First-principles data

1. Si (space group Fd-3m), ordered alloy with indium at a site fraction x = 1/16 on the silicon sublattice, charge-neutral Si$_{15}$In cell with F-43m symmetry, under [111] uniaxial tensile stress, remaining stresses zero: GGA-PBEsol tensile stress (true) at 15% extension 16.3 GPa, tensile stress (true) at 17.5% extension 16.7 GPa, tensile stress (true) at 20% extension 16.6 GPa, tensile stress (true) at 22.5% extension 14.5 GPa
2. monoclinic ZrO2 (space group P21/c), As on O's site, charge +1, on the O site with 3 Zr at 2.05 to 2.16 Å, atom: As with 2 O at 1.97 to 2.48 Å and 4 Zr at 2.54 to 2.79 Å, part of the defect: r²SCAN net Bader charge on As in the ground state -0.29 e
3. methylated amorphous SiO2 (a model of SiOCH), with 2.8 Si-CH3 and 1.4 OH per nm², reaction OH* + tBuCOOH → O2CtBu* + H2O (tBuCOOH = pivalic acid), 1.45 nm² cell: optB88-vdW//r²SCAN+rVV10 (remark: r2SCAN+rVV10 missed its lab check on barriers; one patch of a glass that a learned potential made; the slab may have a lower form) activation energy from the adsorbed state 1.08 eV, transition-state energy relative to the separated reactants 0.03 eV
4. non-crystalline HfO$_2$ with 6.7 surface OH groups per square nanometer, reaction Hf(NEtMe)4 → HfC12H32N4(H)* (in which the surface's O-H bond parts, with what it took from the surface in brackets; Hf(NEtMe)4 = tetrakis(ethylmethylamido)hafnium) at a full inhibitor layer of butanethiol (bound by BuSH + OH* → C4H9S* + H2O; 3.3 per nm²), less one molecule per cell,, slab cell with a surface area of 1.19 nm²: optB88-vdW//r²SCAN+rVV10 (remark: not checked against measurements; from a constrained structure, not a true saddle; one patch of a glass that a learned potential made) transition-state energy relative to the separated reactants -1.26 eV, activation energy from the adsorbed state 0.24 eV, transition-state destabilization by the inhibitor (positive if raised), inhibited minus uninhibited surface at their respective best sites 0.47 eV
5. 3C-carborundum (space group F4̄3m), manganese incorporated on the carbon sublattice, charge +1, 2 unpaired electrons, Mn relaxed off the site, like an interstitial beside a vacancy: r²SCAN Mn–Si distance for the 3 nearest Si atoms among the neighbors of Mn and of its initial site 2.14 Å, longitudinal force constant between Mn and each of the 3 nearest Si atoms neighboring it or its starting site 14.5 eV/Å², Mn–C distance for the 3 nearest C atoms among the neighbors of Mn and of its initial site 2.30 Å, longitudinal force constant between Mn and each of the 3 nearest C atoms neighboring it or its starting site 2.3 eV/Å², 4th shortest Mn···Si contact distance among Si atoms adjacent to Mn or to its initial position 2.73 Å, Mn–Si bond-stretching force constant (4th closest Si atom among the neighbours of Mn and of its original site) -0.8 eV/Å²
6. Ta(NtBu)(NEt2)3 adsorbed on Ru(0001), with a quarter layer of O in hcp hollows (2×2), molecular adsorption, coverage 0.57 nm⁻²: rev-vdW-DF2 (remark: not checked against measurements) ΔE$_{ads}$ (negative means binding) -1.96 eV
7. a Ga vacancy near the interface of Al2O3 on GaN(0001), 3.4 Å into the GaN from interface 1, the Ga face, (0001), of GaN against Al2O3, at a site bonded to 4 N: r²SCAN (remark: one site in one model; a metastable level in HSE06; the defect moves or rebonds away from this site; includes a wider rearrangement of the stack; the same calculation in HSE06 missed its lab check) ε(+1/0) − E$_{VBM}$, GaN 0.33 eV
8. a-Si$_3$N$_4$ surface bearing 4.3 NH$_2$ groups and 4.3 NH groups per nm², ZrCl4 adsorbed, slab cell with a surface area of 1.16 nm²: rev-vdW-DF2//r²SCAN+rVV10 (remark: not checked against measurements; one patch of a glass that a learned potential made; the slab has a lower form) molecular adsorption energy (negative if bound) -1.86 eV
9. oxygen-deficient antipolar Pbca Hf$_{0.5}$Zr$_{0.5}$O$_2$ with cation fractions of 6.25% Gd and 3.12% Ce compensated by vacancies at 1.56% of the oxygen positions, stress-free, Zr$_{15}$Hf$_{14}$Gd$_2$CeO$_{63}$ SQS supercell, one configuration: LDA (remark: not checked against measurements) shortest edge length of the pseudo-cubic unit cell 5.007 Å, b$_{pc}$ (a$_{pc}$ ≤ b$_{pc}$ ≤ c$_{pc}$) 5.061 Å, longest pseudocubic axis 5.210 Å
10. bare TiN(100) surface, reaction MoO2Cl2 → MoO2Cl* + Cl* at a full inhibitor layer of pyridine (bound by pyridine → C5H4N* + ½ H2; 4.5 per nm²), less one molecule per cell,, 1.78 nm² supercell, gas pressure 10 Pa: transition-state theory on optB88-vdW//r²SCAN+rVV10 (remark: not checked against measurements; from a constrained structure, not a true saddle; the adsorbed precursor is ionized, so this holds only at about one per cell; with estimated vibrations) log10 of the rate constant from the adsorbed state in s⁻¹ at 400 °C 12.6, log10 of the forward rate per site in s⁻¹ at 400 °C, ignoring the reverse reaction 4.2
11. InGaZnO$_4$ with an amorphous structure, nearest metal to an H on metal at interstitial H (charge -1): LAK ΔSCF on r²SCAN geometries (remark: not checked against measurements; a learned potential made the glass; without the cell's charged background, about 0.2 eV higher per unit of positive charge; some sites include a lasting rearrangement of the glass; most sites probably have a lower form) mean shift in In 3d core-electron binding energy (ΔCEBE) across 16 sites where the atom is indium, measured from that element's average in the defect-free film -0.05 eV, minimum In 3d core-level binding-energy shift over 16 In sites (relative to the In mean in the defect-free film) -0.49 eV, In 3d chemical shift with respect to the average In 3d binding energy in the defect-free film, highest of 16 sites where that atom is indium 0.24 eV, In 3d core-level binding energy shift relative to the In average in the defect-free film, averaged over the 8 sites bonded to 4 O and 1 H 0.04 eV, In 3d core-level binding energy shift relative to the In average in the defect-free film, averaged over the 8 sites bonded to 5 O and 1 H -0.13 eV, mean shift in Zn 2p core-electron binding energy (ΔCEBE) across 30 sites where the atom is zinc, measured from that element's average in the defect-free film -0.06 eV
12. sinoite (Si$_2$ON$_2$), Cl$_{\mathrm{O}}$ center: DD-RSH-CAM nearest-neighbour Cl–Si distance, charge state +1 2.17 Å, magnitude of the Cl displacement from its lattice site for defect charge +1 0.63 Å, nearest-neighbour Cl–Si distance, charge state -1 2.45 Å, magnitude of the Cl displacement from its lattice site for defect charge -1 1.92 Å